Calculations on Pd3Au on Ir(111) with an applied strain of −1% with RPBE with the computational hydrogen electrode yield an oxygen reduction overvoltage of 0.483 V and a HER overpotential of 0.01 V.
Calculations on the Pd/Ir(111) surface strained by −1.5% with RPBE with the computational hydrogen electrode yield an oxygen reduction overvoltage of 0.626 V.